Task: estimate the transition-state theory on rev-vdW-DF2//r2SCAN+rVV10 result for (cyclopentadienyl)indium adsorbed on a full inhibitor layer of aniline (bound by aniline → C6H6N* + ½ H2; 2.6 per nm²) on clean (110) surface of molybdenum (supercell area of 1.54 nm²) (remark: not checked against measurements; with estimated vibrations).
Answer: kB T² d ln k_des/dT for molecular desorption at 250 °C 0.38 eV, 150 °C rate constant for desorption as the intact molecule, as log10(k/s⁻¹) 11.6, 250 °C rate constant for desorption as the intact molecule, as log10(k/s⁻¹) 12.5 and 350 °C rate constant for desorption as the intact molecule, as log10(k/s⁻¹) 13.0